Calculated properties

Calculations on an O atom (bonded to 1 In, 1 Ga and 2 Zn; 3.16 Å from the defect) at an O vacancy (charge 0; the missing O was bonded to 1 Ga and 3 Zn; nearest metals Ga at 1.6 Å, Zn at 1.8 Å, Zn at 1.8 Å, Zn at 3.1 Å and Ga at 3.4 Å) in amorphous InGaZnO4 quenched at 3 K/ps with r2SCAN (remark: such values missed their lab check; a learned potential made the glass) yield a ¹⁷O quadrupolar coupling constant C_Q of 2.73 MHz and an electric field gradient asymmetry parameter of 0.35.